Task: estimate the AM05 result for CoAgCu (P3m1) (+4.5% shear strain between [11-20] and [0001]).
Answer: density of states within about 0.4 eV of the Fermi energy 0.870 states/eV per atom and largest on-site spin moment 1.617 Bohr magnetons

Task: estimate the BKS (force field) result for low quartz (silicon(IV) oxide) (+1% (0001) biaxial strain).
Answer: ΔE vs. the undeformed cell 0.729 meV per atom and average in-plane normal stress (+ tensile, − compressive) 0.908 GPa